Q: What does DFT-PBEsol give for the (110) facet of zinc-blende InN (10.6 Å thick film)?
A: The E_vac − E_VBM is 5.29 eV.

Q: What does PET-OMAD-S (machine-learned potential) give for PtPdSi2 (Pmc21)?
A: The mean atomic volume is 14.7 Å^3/atom.

Q: What does SevenNet-0+D3(BJ) (machine-learned potential) give for an isolated sheet of monoclinic ordered Hf0.8Zr0.2S2 (C2/m, no. 12) (2-layer slab)?
A: The cleavage energy E_cl is 0.44 J m⁻².

Q: What does DFT (LDA) give for a Bi_Te center in orthorhombic Au3TaS2Te2 (Cmm2, no. 35) (with 25% bismuth and -0.8% equibiaxial strain parallel to (010) in the ordered crystal's frame)?
A: The unit cell dimension a is 8.106 Å, the lattice parameter b is 8.701 Å, the cell length c is 5.881 Å, the average distance from the dopant site to its 4 nearest neighbors is 2.783 Å and the change in average atomic volume is -0.553 %.

Task: estimate the DFT-PBE result for Pt4SiGe (Cmmm).
Answer: mean atomic volume 16.4 Å^3/atom

Task: estimate the PW91 result for hexagonal Ti3V2Si3 (P6_3/mcm, no. 193).
Answer: mean density of states in a window of roughly ±0.4 eV centred on E_F 0.667 states/eV per atom

Task: estimate the PBE+D3(BJ) result for an isolated sheet of hexagonal ReSTe (P6_3mc, no. 186) (1-layer-thick film).
Answer: formation energy per atom 0.03 eV atom⁻¹

Task: estimate the DFT-PBE result for the (110) facet of zinc-blende MgO (8.2 Å thick film).
Answer: E_vac − E_VBM 5.43 eV
Experiment gives MgO (Fm-3m) an ionisation energy of 6.7 eV (MIES).